Task: estimate the r2SCAN+rVV10 result for a Cl atom (bonded to Ga of the surface) of reacted Si2Cl6 (split into Cl4Si2 (on Ga and N) and 2 × Cl (on Ga)) on GaN(10-10) (clean surface) (coverage = 1.01/nm2) (remark: other products may be lower).
Answer: d(Cl–Ga_surf) 2.19 angstrom and vertical offset Δz from the highest non-H atom of the pre-adsorption surface 2.1 angstrom